Relaxed structures from a DFT study of Al on C's site next to a vacancy of C in C (Fd-3m)

They can include metastable forms and reference structures, such as a clean host or a free molecule. Learned potentials proposed many of the starting structures, and made any amorphous part.

A periodic cell (AlC214, charge +1), relaxed in HSE06:
215
Lattice="0 0 10.6793 0 -10.6793 0 10.6793 0 0" pbc="T T T"
Al 2.67 -4.45 0
C 0.443 -10.229 0.444
C 4.005 -10.234 0.447
C 7.565 -10.234 0.446
C 2.228 -8.454 0.442
C 5.795 -8.464 0.444
C 9.345 -8.454 0.443
C 0.457 -6.663 0.431
C 4.028 -6.695 0.443
C 7.57 -6.677 0.444
C 5.793 -4.898 0.448
C 9.345 -4.892 0.442
C 0.425 -3.091 0.443
C 7.565 -3.114 0.447
C 2.221 -1.326 0.448
C 9.335 -1.325 0.444
C 4.068 -3.052 0.542
C 5.79 -1.33 0.453
C 3.117 -9.344 1.335
C 6.681 -9.347 1.337
C 10.237 -9.339 1.333
C 1.346 -7.556 1.324
C 4.914 -7.584 1.341
C 8.46 -7.562 1.333
C 6.681 -5.787 1.337
C 10.243 -5.774 1.324
C 8.455 -4.003 1.335
C 6.678 -2.223 1.34
C 10.215 -2.205 1.341
C 1.332 -0.438 1.337
C 4.897 -0.441 1.34
C 8.452 -0.439 1.337
C 3.212 -5.847 1.397
C 4.915 -4.006 1.358
C 1.272 -3.908 1.397
C 3.113 -2.205 1.358
C 2.225 -10.229 2.227
C 5.789 -10.232 2.228
C 9.346 -10.229 2.225
C 4.01 -8.458 2.226
C 7.57 -8.453 2.225
C 0.45 -8.446 2.219
C 2.238 -6.663 2.213
C 5.793 -6.678 2.228
C 9.353 -6.669 2.219
C 0.457 -4.881 2.213
C 4.028 -4.893 2.245
C 7.57 -4.894 2.227
C 2.226 -3.091 2.245
C 5.804 -3.108 2.244
C 9.341 -3.11 2.226
C 0.441 -1.326 2.228
C 4.011 -1.315 2.244
C 7.567 -1.331 2.228
C 1.336 -9.339 3.112
C 4.899 -9.346 3.119
C 8.457 -9.342 3.115
C 3.123 -7.57 3.12
C 6.682 -7.567 3.117
C 10.24 -7.559 3.109
C 1.346 -5.774 3.106
C 4.914 -5.791 3.134
C 8.46 -5.783 3.112
C 3.118 -4.001 3.123
C 6.684 -4.005 3.124
C 10.229 -3.997 3.12
C 1.328 -2.205 3.134
C 4.898 -2.221 3.123
C 8.452 -2.221 3.119
C 3.114 -0.435 3.124
C 6.676 -0.444 3.118
C 10.232 -0.438 3.117
C 0.445 -10.229 4.003
C 4.007 -10.232 4.011
C 7.566 -10.233 4.006
C 2.227 -8.454 4.004
C 5.788 -8.455 4.006
C 9.348 -8.451 4.001
C 0.45 -6.669 3.996
C 4.01 -6.676 4.008
C 7.57 -6.675 4.003
C 2.228 -4.892 4.004
C 5.795 -4.894 4.014
C 9.345 -4.893 4.004
C 0.443 -3.11 4.008
C 4.007 -3.112 4.011
C 7.567 -3.113 4.011
C 2.225 -1.325 4.014
C 5.787 -1.333 4.012
C 9.343 -1.331 4.006
C 3.116 -9.345 4.895
C 6.676 -9.346 4.896
C 10.234 -9.342 4.892
C 1.336 -7.562 4.889
C 4.899 -7.569 4.896
C 8.457 -7.565 4.892
C 3.117 -5.785 4.894
C 6.681 -5.787 4.897
C 10.237 -5.783 4.889
C 1.335 -4.003 4.894
C 4.897 -4.005 4.899
C 8.454 -4.003 4.895
C 3.114 -2.223 4.899
C 6.674 -2.225 4.9
C 10.23 -2.221 4.896
C 1.333 -0.439 4.897
C 4.895 -0.446 4.9
C 8.453 -0.444 4.896
C 2.224 -10.234 5.784
C 5.785 -10.237 5.787
C 9.343 -10.233 5.783
C 0.445 -8.453 5.779
C 4.007 -8.461 5.782
C 7.566 -8.456 5.783
C 2.225 -6.677 5.779
C 5.789 -6.678 5.782
C 9.346 -6.675 5.779
C 0.443 -4.894 5.779
C 4.005 -4.897 5.784
C 7.565 -4.896 5.784
C 2.223 -3.114 5.784
C 5.782 -3.116 5.79
C 9.338 -3.113 5.782
C 0.441 -1.331 5.782
C 4.003 -1.337 5.79
C 7.562 -1.335 5.787
C 1.333 -9.347 6.668
C 4.895 -9.35 6.675
C 8.453 -9.346 6.673
C 3.114 -7.574 6.665
C 6.676 -7.568 6.673
C 10.232 -7.567 6.667
C 1.332 -5.787 6.668
C 4.897 -5.79 6.67
C 8.452 -5.787 6.668
C 3.112 -4.008 6.675
C 6.674 -4.007 6.675
C 10.225 -4.005 6.665
C 1.33 -2.223 6.67
C 4.889 -2.23 6.683
C 8.449 -2.225 6.675
C 3.113 -0.446 6.675
C 6.671 -0.448 6.678
C 10.231 -0.444 6.673
C 4.011 -6.694 7.545
C 0.425 -3.108 7.545
C 0.441 -10.232 7.56
C 4.003 -10.24 7.566
C 7.562 -10.237 7.564
C 2.225 -8.464 7.554
C 5.787 -8.462 7.562
C 9.343 -8.455 7.561
C 0.441 -6.678 7.556
C 7.567 -6.678 7.56
C 2.221 -4.898 7.556
C 5.79 -4.903 7.559
C 9.335 -4.894 7.554
C 3.994 -3.126 7.573
C 7.559 -3.116 7.566
C 2.217 -1.33 7.559
C 5.779 -1.34 7.57
C 9.337 -1.333 7.562
C 1.328 -7.584 8.435
C 3.113 -5.808 8.434
C 10.215 -5.791 8.435
C 1.312 -4.006 8.434
C 3.114 -9.349 8.452
C 6.674 -9.35 8.454
C 10.23 -9.346 8.45
C 4.898 -7.573 8.451
C 8.452 -7.569 8.45
C 6.678 -5.79 8.452
C 4.883 -4.018 8.466
C 8.45 -4.005 8.452
C 3.101 -2.237 8.466
C 6.666 -2.23 8.46
C 10.226 -2.221 8.451
C 4.889 -0.454 8.46
C 1.33 -0.441 8.452
C 8.449 -0.446 8.454
C 2.223 -10.234 9.344
C 5.782 -10.24 9.346
C 9.338 -10.232 9.342
C 0.443 -8.458 9.339
C 4.007 -8.461 9.342
C 7.567 -8.461 9.342
C 2.226 -6.695 9.321
C 5.804 -6.694 9.338
C 9.341 -6.676 9.339
C 4.068 -4.992 9.281
C 0.425 -4.893 9.321
C 7.565 -4.897 9.344
C 2.128 -3.052 9.281
C 9.338 -3.112 9.342
C 0.425 -1.315 9.338
C 7.559 -1.337 9.346
C 5.776 -3.126 9.355
C 3.994 -1.344 9.355
C 1.272 -5.847 10.137
C 1.335 -9.344 10.232
C 4.897 -9.349 10.234
C 8.454 -9.345 10.233
C 3.118 -7.573 10.23
C 6.684 -7.574 10.234
C 10.229 -7.57 10.226
C 4.915 -5.808 10.236
C 8.455 -5.785 10.232
C 6.674 -4.008 10.237
C 10.226 -4.001 10.23
C 1.312 -2.205 10.236
C 4.883 -2.237 10.248
C 8.45 -2.223 10.234
C 3.112 -0.445 10.237
C 6.674 -0.446 10.236
C 10.225 -0.435 10.234

A periodic cell (AlC214, charge +1), relaxed in HSE06:
215
Lattice="0 0 10.6793 0 -10.6793 0 10.6793 0 0" pbc="T T T"
C 4.004 -10.232 0.444
C 5.78 -8.453 0.449
C 0.447 -6.668 0.447
C 4.007 -6.668 0.446
C 7.562 -6.671 0.449
C 2.222 -4.889 0.442
C 5.778 -4.897 0.446
C 9.342 -4.895 0.444
C 0.434 -3.106 0.433
C 3.998 -3.113 0.442
C 2.216 -1.324 0.433
C 5.778 -1.337 0.447
C 7.544 -10.236 0.467
C 0.507 -10.137 0.507
C 2.244 -8.435 0.45
C 9.345 -8.434 0.467
C 7.544 -3.134 0.45
C 9.247 -1.398 0.507
C 3.118 -9.339 1.336
C 1.338 -7.556 1.338
C 4.892 -7.56 1.338
C 3.113 -5.779 1.334
C 6.67 -5.783 1.338
C 10.233 -5.78 1.336
C 1.329 -3.996 1.328
C 4.889 -4.004 1.334
C 8.449 -4.009 1.336
C 3.105 -2.219 1.328
C 6.665 -2.228 1.338
C 10.22 -2.213 1.322
C 1.323 -0.431 1.322
C 4.889 -0.445 1.336
C 6.654 -9.338 1.353
C 10.232 -9.321 1.354
C 8.447 -7.545 1.353
C 8.43 -0.443 1.354
C 2.229 -10.226 2.229
C 5.774 -10.235 2.234
C 9.34 -10.231 2.232
C 4.006 -8.451 2.228
C 7.56 -8.451 2.232
C 0.451 -8.435 2.243
C 2.226 -6.667 2.226
C 5.783 -6.673 2.227
C 9.344 -6.665 2.234
C 0.443 -4.889 2.222
C 4.001 -4.892 2.224
C 7.56 -4.897 2.228
C 2.219 -3.109 2.218
C 5.777 -3.117 2.226
C 9.336 -3.12 2.229
C 0.434 -1.324 2.215
C 3.998 -1.333 2.222
C 7.544 -1.341 2.243
C 1.336 -9.339 3.118
C 4.892 -9.342 3.12
C 8.451 -9.342 3.12
C 3.115 -7.561 3.115
C 6.672 -7.562 3.121
C 10.233 -7.555 3.123
C 1.334 -5.779 3.113
C 4.893 -5.783 3.115
C 8.452 -5.782 3.12
C 3.111 -4.001 3.11
C 6.67 -4.006 3.115
C 10.232 -4.004 3.113
C 1.329 -2.219 3.105
C 4.889 -2.225 3.113
C 8.449 -2.227 3.118
C 3.113 -0.443 3.113
C 6.664 -0.445 3.123
C 10.231 -0.442 3.113
C 0.445 -10.232 4.004
C 4.005 -10.233 4.004
C 7.562 -10.235 4.009
C 2.229 -8.451 4.006
C 5.785 -8.454 4.009
C 9.344 -8.452 4.009
C 0.447 -6.668 4.006
C 4.006 -6.673 4.005
C 7.564 -6.676 4.009
C 2.224 -4.892 4.001
C 5.783 -4.896 4.005
C 9.343 -4.895 4.004
C 0.443 -3.113 3.998
C 4.001 -3.115 4.001
C 7.56 -3.119 4.006
C 2.222 -1.333 3.998
C 5.778 -1.337 4.006
C 9.342 -1.335 4.004
C 3.12 -9.342 4.891
C 6.676 -9.346 4.899
C 10.236 -9.344 4.894
C 1.338 -7.56 4.892
C 4.897 -7.564 4.896
C 8.455 -7.567 4.899
C 3.115 -5.783 4.892
C 6.674 -5.787 4.896
C 10.235 -5.784 4.893
C 1.334 -4.004 4.888
C 4.893 -4.006 4.892
C 8.452 -4.011 4.891
C 3.113 -2.225 4.888
C 6.67 -2.229 4.892
C 10.233 -2.227 4.889
C 1.336 -0.445 4.889
C 4.893 -0.446 4.893
C 8.453 -0.447 4.894
C 2.234 -10.235 5.774
C 5.785 -10.236 5.784
C 9.347 -10.237 5.784
C 0.449 -8.453 5.78
C 4.01 -8.454 5.785
C 7.569 -8.46 5.792
C 2.228 -6.673 5.783
C 5.787 -6.678 5.787
C 9.346 -6.675 5.784
C 0.447 -4.897 5.777
C 4.006 -4.896 5.782
C 7.564 -4.9 5.785
C 2.226 -3.117 5.776
C 5.783 -3.118 5.783
C 9.344 -3.125 5.774
C 0.447 -1.337 5.777
C 4.007 -1.337 5.777
C 7.562 -1.34 5.78
C 8.465 -9.355 6.682
C 1.354 -9.338 6.654
C 4.9 -9.346 6.676
C 3.121 -7.562 6.671
C 6.68 -7.57 6.679
C 10.242 -7.559 6.668
C 1.338 -5.783 6.669
C 4.897 -5.787 6.673
C 8.455 -5.79 6.676
C 3.115 -4.006 6.67
C 6.672 -4.012 6.671
C 10.233 -4.014 6.664
C 1.338 -2.228 6.665
C 4.892 -2.229 6.669
C 8.447 -2.244 6.654
C 6.669 -0.453 6.668
C 3.124 -0.445 6.664
C 10.237 -0.449 6.665
C 0.468 -10.236 7.543
C 0.451 -3.134 7.544
C 9.345 -1.358 7.543
C 2.244 -1.341 7.544
C 4.009 -10.235 7.561
C 7.576 -10.248 7.575
C 2.233 -8.451 7.56
C 5.793 -8.46 7.569
C 9.357 -8.466 7.575
C 0.449 -6.671 7.562
C 4.01 -6.676 7.563
C 7.569 -6.683 7.569
C 2.229 -4.897 7.56
C 5.785 -4.9 7.563
C 9.344 -4.9 7.561
C 4.006 -3.119 7.56
C 7.56 -3.123 7.56
C 5.78 -1.34 7.562
C 10.331 -9.282 8.391
C 1.354 -7.545 8.447
C 1.336 -4.009 8.448
C 3.118 -2.227 8.448
C 6.654 -2.244 8.447
C 10.232 -2.245 8.43
C 8.391 -0.542 8.391
C 1.354 -0.443 8.43
C 6.683 -9.355 8.464
C 3.121 -9.342 8.451
C 4.9 -7.567 8.455
C 8.465 -7.573 8.464
C 3.12 -5.782 8.451
C 6.676 -5.79 8.455
C 10.236 -5.785 8.453
C 4.892 -4.011 8.451
C 8.451 -4.011 8.451
C 4.894 -0.447 8.453
C 0.507 -1.398 9.246
C 2.233 -10.231 9.34
C 5.785 -10.237 9.346
C 4.009 -8.452 9.344
C 0.468 -8.434 9.345
C 2.234 -6.665 9.344
C 5.785 -6.675 9.345
C 9.347 -6.675 9.346
C 0.445 -4.895 9.341
C 4.005 -4.895 9.342
C 7.562 -4.9 9.344
C 2.229 -3.12 9.335
C 5.774 -3.125 9.344
C 9.34 -3.123 9.34
C 7.544 -1.358 9.345
C 4.004 -1.335 9.341
C 7.576 -8.466 9.357
Al 9.789 0 9.788
C 1.354 -9.321 10.232
C 4.894 -9.344 10.235
C 3.124 -7.555 10.233
C 6.669 -7.559 10.241
C 10.237 -7.556 10.237
C 1.336 -5.78 10.233
C 4.893 -5.784 10.235
C 8.453 -5.785 10.235
C 3.113 -4.004 10.231
C 6.664 -4.014 10.233
C 10.231 -4.004 10.23
C 1.323 -2.213 10.22
C 4.889 -2.227 10.233
C 8.43 -2.245 10.232
C 3.114 -0.442 10.23
C 6.665 -0.449 10.237
C 8.391 -9.282 10.33

A periodic cell (AlC214, net moment 1 μB), relaxed in HSE06:
215
Lattice="0 0 10.6793 0 -10.6793 0 10.6793 0 0" pbc="T T T"
C 4.068 -6.737 0.343
C 0.443 -10.24 0.445
C 4.005 -10.233 0.442
C 7.565 -10.235 0.442
C 2.219 -8.463 0.441
C 5.789 -8.459 0.436
C 9.329 -8.47 0.442
C 0.411 -6.716 0.434
C 7.564 -6.675 0.442
C 5.793 -4.889 0.441
C 9.345 -4.899 0.447
C 4.046 -3.081 0.434
C 7.571 -3.112 0.445
C 2.23 -1.335 0.447
C 5.8 -1.32 0.442
C 9.345 -1.336 0.446
C 0.456 -3.126 0.457
Al 2.65 -5.319 0.836
C 10.222 -9.357 1.334
C 3.111 -9.343 1.33
C 6.673 -9.343 1.331
C 1.303 -7.589 1.334
C 4.882 -7.552 1.318
C 8.448 -7.568 1.333
C 6.673 -5.781 1.33
C 10.224 -5.794 1.334
C 4.92 -3.973 1.334
C 8.455 -4.005 1.336
C 3.125 -2.215 1.334
C 6.687 -2.212 1.334
C 10.228 -2.219 1.342
C 1.335 -0.445 1.336
C 4.898 -0.438 1.333
C 8.454 -0.444 1.336
C 1.26 -3.93 1.443
C 2.223 -10.234 2.225
C 5.782 -10.227 2.222
C 9.338 -10.238 2.226
C 0.424 -8.476 2.227
C 7.558 -8.452 2.222
C 3.993 -8.443 2.212
C 5.774 -6.662 2.212
C 9.337 -6.678 2.226
C 0.424 -4.898 2.244
C 7.564 -4.893 2.225
C 2.228 -3.094 2.244
C 5.806 -3.094 2.227
C 9.34 -3.113 2.229
C 0.444 -1.331 2.229
C 4.008 -1.327 2.226
C 7.568 -1.328 2.226
C 2.129 -6.728 2.265
C 4.059 -4.798 2.265
C 1.329 -9.349 3.116
C 4.888 -9.334 3.108
C 8.448 -9.343 3.114
C 6.664 -7.558 3.108
C 10.225 -7.569 3.117
C 3.096 -7.55 3.096
C 1.311 -5.786 3.129
C 4.88 -5.766 3.096
C 8.449 -5.785 3.116
C 3.117 -3.981 3.129
C 6.679 -3.998 3.116
C 10.214 -4 3.133
C 1.33 -2.205 3.133
C 4.899 -2.215 3.117
C 8.453 -2.221 3.118
C 3.115 -0.439 3.116
C 6.674 -0.439 3.114
C 10.23 -0.443 3.118
C 0.442 -10.236 4.008
C 4.003 -10.227 4.001
C 7.562 -10.231 4.004
C 2.218 -8.457 4.005
C 9.337 -8.456 4.006
C 5.778 -8.448 3.998
C 0.426 -6.678 4.02
C 3.992 -6.662 3.988
C 7.558 -6.673 4.001
C 2.222 -4.891 4.006
C 5.787 -4.888 4.005
C 9.335 -4.896 4.014
C 0.442 -3.112 4.012
C 4.008 -3.096 4.02
C 7.567 -3.111 4.008
C 2.226 -1.325 4.014
C 5.786 -1.328 4.006
C 9.344 -1.335 4.008
C 3.112 -9.342 4.892
C 6.671 -9.34 4.89
C 10.231 -9.345 4.895
C 1.33 -7.565 4.896
C 4.887 -7.557 4.882
C 8.449 -7.564 4.893
C 3.111 -5.781 4.89
C 6.672 -5.781 4.892
C 10.225 -5.785 4.904
C 1.334 -4.004 4.899
C 4.896 -3.999 4.896
C 8.453 -4.003 4.9
C 3.116 -2.215 4.904
C 6.676 -2.221 4.895
C 10.234 -2.224 4.901
C 1.333 -0.443 4.9
C 4.895 -0.439 4.893
C 8.453 -0.444 4.895
C 2.224 -10.235 5.784
C 5.784 -10.231 5.781
C 9.344 -10.236 5.785
C 0.442 -8.458 5.785
C 4.002 -8.45 5.777
C 7.561 -8.454 5.781
C 2.223 -6.674 5.783
C 5.781 -6.672 5.777
C 9.339 -6.677 5.786
C 0.444 -4.896 5.79
C 4.004 -4.892 5.783
C 7.565 -4.894 5.784
C 2.226 -3.114 5.79
C 5.788 -3.111 5.785
C 9.347 -3.116 5.79
C 0.446 -1.338 5.79
C 4.007 -1.329 5.786
C 7.566 -1.334 5.785
C 1.334 -9.351 6.67
C 4.894 -9.342 6.667
C 8.453 -9.346 6.672
C 3.114 -7.566 6.67
C 6.672 -7.564 6.667
C 10.231 -7.568 6.673
C 1.335 -5.787 6.677
C 4.896 -5.783 6.67
C 8.454 -5.786 6.673
C 3.117 -4.005 6.677
C 6.682 -4.003 6.67
C 10.239 -4.008 6.682
C 1.338 -2.229 6.682
C 4.898 -2.221 6.673
C 8.458 -2.225 6.677
C 3.116 -0.445 6.673
C 6.676 -0.443 6.672
C 10.235 -0.449 6.677
C 0.445 -10.241 7.564
C 4.007 -10.236 7.557
C 7.566 -10.236 7.562
C 2.223 -8.466 7.553
C 5.786 -8.455 7.556
C 9.343 -8.459 7.562
C 0.444 -6.681 7.562
C 4.005 -6.675 7.561
C 7.567 -6.677 7.557
C 2.229 -4.898 7.57
C 5.796 -4.893 7.553
C 9.347 -4.899 7.566
C 0.454 -3.124 7.578
C 4.011 -3.113 7.562
C 7.571 -3.115 7.564
C 2.23 -1.337 7.566
C 5.789 -1.334 7.562
C 9.349 -1.339 7.567
C 3.114 -9.354 8.443
C 6.675 -9.345 8.449
C 1.332 -7.585 8.437
C 4.897 -7.567 8.445
C 8.452 -7.568 8.449
C 6.685 -5.784 8.443
C 4.915 -4.002 8.437
C 4.899 -0.443 8.449
C 10.233 -9.353 8.452
C 3.117 -5.786 8.456
C 10.233 -5.791 8.455
C 1.349 -4.019 8.475
C 8.461 -4.007 8.456
C 3.121 -2.223 8.455
C 6.683 -2.223 8.452
C 10.242 -2.232 8.46
C 1.337 -0.452 8.456
C 8.458 -0.448 8.453
C 2.225 -10.24 9.341
C 5.789 -10.235 9.339
C 9.345 -10.241 9.343
C 0.439 -8.466 9.34
C 4.009 -8.473 9.325
C 7.566 -8.459 9.339
C 2.215 -6.704 9.327
C 5.804 -6.679 9.325
C 9.339 -6.683 9.342
C 4.034 -4.885 9.327
C 7.57 -4.895 9.341
C 5.796 -3.109 9.34
C 4.013 -1.33 9.342
C 7.571 -1.336 9.343
C 0.459 -4.919 9.364
C 2.249 -3.129 9.364
C 9.355 -3.122 9.35
C 0.452 -1.345 9.35
C 1.332 -9.352 10.231
C 8.45 -9.353 10.232
C 4.896 -9.348 10.228
C 3.112 -7.585 10.209
C 6.678 -7.566 10.228
C 10.208 -7.592 10.232
C 1.28 -5.885 10.211
C 4.915 -5.781 10.209
C 8.454 -5.788 10.232
C 6.682 -4.002 10.231
C 10.245 -4.018 10.244
C 3.215 -3.949 10.211
C 1.349 -2.236 10.244
C 4.922 -2.198 10.232
C 8.461 -2.228 10.235
C 10.237 -0.452 10.235
C 3.118 -0.445 10.232
C 6.683 -0.44 10.232

A periodic cell (AlC214, charge -2, net moment 1 μB), relaxed in HSE06:
215
Lattice="0 0 10.6793 0 -10.6793 0 10.6793 0 0" pbc="T T T"
C 4.047 -6.717 0.336
C 0.442 -10.242 0.445
C 4.004 -10.232 0.442
C 7.565 -10.234 0.442
C 2.217 -8.458 0.442
C 5.783 -8.453 0.438
C 9.328 -8.471 0.441
C 0.415 -6.716 0.43
C 7.562 -6.674 0.442
C 5.788 -4.887 0.442
C 9.349 -4.901 0.449
C 4.047 -3.085 0.43
C 7.572 -3.112 0.445
C 2.231 -1.34 0.449
C 5.801 -1.319 0.441
C 9.348 -1.338 0.449
C 0.466 -3.136 0.471
Al 2.67 -5.34 0.889
C 10.218 -9.361 1.336
C 3.109 -9.34 1.329
C 6.671 -9.341 1.329
C 1.293 -7.594 1.348
C 8.447 -7.567 1.332
C 4.874 -7.543 1.307
C 6.67 -5.779 1.329
C 10.231 -5.793 1.336
C 4.924 -3.963 1.348
C 8.457 -4.005 1.336
C 3.123 -2.221 1.336
C 6.691 -2.208 1.336
C 10.236 -2.226 1.34
C 1.336 -0.447 1.336
C 4.897 -0.437 1.332
C 8.454 -0.445 1.336
C 1.292 -3.962 1.442
C 2.222 -10.233 2.224
C 5.78 -10.225 2.221
C 9.336 -10.24 2.225
C 0.418 -8.479 2.222
C 3.987 -8.434 2.208
C 7.555 -8.45 2.221
C 2.118 -6.711 2.241
C 5.764 -6.657 2.208
C 9.338 -6.677 2.225
C 7.563 -4.892 2.224
C 4.042 -4.788 2.241
C 5.81 -3.088 2.222
C 9.342 -3.115 2.231
C 0.445 -1.332 2.231
C 4.007 -1.328 2.225
C 7.57 -1.326 2.225
C 0.423 -4.891 2.256
C 2.221 -3.093 2.256
C 1.326 -9.348 3.115
C 4.884 -9.329 3.104
C 8.446 -9.343 3.113
C 6.659 -7.554 3.104
C 10.222 -7.57 3.118
C 3.081 -7.542 3.087
C 1.3 -5.799 3.133
C 4.872 -5.751 3.087
C 8.448 -5.784 3.115
C 3.13 -3.97 3.133
C 6.678 -3.995 3.115
C 10.214 -4.007 3.135
C 1.337 -2.205 3.135
C 4.9 -2.212 3.118
C 8.454 -2.221 3.118
C 3.114 -0.438 3.115
C 6.673 -0.437 3.113
C 10.231 -0.445 3.118
C 0.441 -10.236 4.008
C 4.001 -10.225 4
C 7.56 -10.23 4.003
C 2.219 -8.452 4
C 9.335 -8.455 4.005
C 5.775 -8.445 3.994
C 0.422 -6.673 4.024
C 3.987 -6.657 3.977
C 7.555 -6.671 4
C 2.222 -4.892 4
C 5.783 -4.889 4
C 9.332 -4.894 4.017
C 0.443 -3.112 4.014
C 4.004 -3.092 4.024
C 7.566 -3.111 4.008
C 2.224 -1.322 4.017
C 5.785 -1.326 4.005
C 9.345 -1.335 4.008
C 3.108 -9.341 4.89
C 6.669 -9.338 4.888
C 10.23 -9.345 4.894
C 1.327 -7.565 4.896
C 4.883 -7.553 4.876
C 8.446 -7.564 4.892
C 3.109 -5.779 4.885
C 6.671 -5.778 4.89
C 10.22 -5.787 4.908
C 1.335 -4.005 4.897
C 4.895 -3.997 4.896
C 8.452 -4.004 4.902
C 3.118 -2.211 4.908
C 6.676 -2.22 4.894
C 10.235 -2.225 4.902
C 1.334 -0.442 4.902
C 4.894 -0.437 4.892
C 8.453 -0.444 4.895
C 2.224 -10.235 5.784
C 5.783 -10.229 5.78
C 9.343 -10.236 5.785
C 0.441 -8.458 5.784
C 7.56 -8.453 5.78
C 4.001 -8.449 5.774
C 2.222 -6.674 5.781
C 5.779 -6.67 5.774
C 9.336 -6.676 5.788
C 0.444 -4.897 5.79
C 4.004 -4.892 5.781
C 7.565 -4.893 5.784
C 2.227 -3.114 5.79
C 5.788 -3.111 5.784
C 9.348 -3.116 5.792
C 0.447 -1.338 5.792
C 4.006 -1.327 5.788
C 7.566 -1.334 5.785
C 1.334 -9.353 6.669
C 4.893 -9.341 6.666
C 8.453 -9.345 6.672
C 3.113 -7.565 6.667
C 6.671 -7.563 6.666
C 10.231 -7.568 6.673
C 1.336 -5.787 6.677
C 4.895 -5.783 6.667
C 8.454 -5.786 6.674
C 3.117 -4.006 6.677
C 6.683 -4.003 6.669
C 10.24 -4.009 6.684
C 1.339 -2.231 6.684
C 4.898 -2.221 6.673
C 8.459 -2.226 6.677
C 3.116 -0.444 6.674
C 6.676 -0.443 6.672
C 10.236 -0.45 6.677
C 2.222 -8.468 7.55
C 5.799 -4.892 7.55
C 0.446 -10.243 7.565
C 4.006 -10.237 7.556
C 7.566 -10.236 7.562
C 5.784 -8.454 7.555
C 9.343 -8.459 7.563
C 0.444 -6.683 7.562
C 4.004 -6.674 7.56
C 7.567 -6.676 7.556
C 2.23 -4.9 7.572
C 9.348 -4.901 7.567
C 0.457 -3.126 7.581
C 4.013 -3.114 7.562
C 7.573 -3.116 7.565
C 2.231 -1.339 7.567
C 5.789 -1.334 7.563
C 9.35 -1.341 7.569
C 3.116 -9.357 8.44
C 6.675 -9.344 8.449
C 1.336 -7.588 8.433
C 4.897 -7.567 8.444
C 8.453 -7.568 8.449
C 6.687 -5.785 8.44
C 4.918 -4.006 8.433
C 4.898 -0.443 8.449
C 10.234 -9.354 8.453
C 3.118 -5.787 8.457
C 10.237 -5.791 8.457
C 1.353 -4.023 8.481
C 8.464 -4.008 8.458
C 3.121 -2.227 8.457
C 6.684 -2.224 8.453
C 10.244 -2.235 8.463
C 1.338 -0.455 8.458
C 8.459 -0.449 8.454
C 2.226 -10.241 9.342
C 5.789 -10.234 9.34
C 9.346 -10.242 9.344
C 0.44 -8.467 9.34
C 4.003 -8.475 9.322
C 7.565 -8.458 9.34
C 2.21 -6.71 9.325
C 5.805 -6.673 9.322
C 9.341 -6.684 9.343
C 4.04 -4.88 9.325
C 7.571 -4.895 9.342
C 5.797 -3.109 9.34
C 4.014 -1.331 9.343
C 7.573 -1.337 9.344
C 0.468 -4.928 9.371
C 2.258 -3.137 9.371
C 9.36 -3.125 9.354
C 0.455 -1.35 9.354
C 1.333 -9.351 10.232
C 8.449 -9.353 10.232
C 4.895 -9.347 10.226
C 3.119 -7.587 10.201
C 6.677 -7.565 10.226
C 10.209 -7.592 10.235
C 1.298 -5.891 10.216
C 4.917 -5.788 10.201
C 8.456 -5.788 10.233
C 3.221 -3.968 10.216
C 6.681 -4.002 10.232
C 10.255 -4.022 10.249
C 1.353 -2.246 10.249
C 4.922 -2.2 10.235
C 8.464 -2.229 10.236
C 10.239 -0.455 10.236
C 3.118 -0.447 10.233
C 6.683 -0.44 10.232
